{"compound": "ScTi4N6", "space_group": "Cmcm", "system": "(130)-oriented surface", "method": "the study of adsorption in HSE06+D4 (starting from r²SCAN's structures)", "remark": "at this coverage", "HSE06+D4 adsorption energy of chlorine [eV]": -1.38, "hydrogen adsorption energy minus chlorine adsorption energy using HSE06 with the D4 dispersion correction [eV]": 0.74}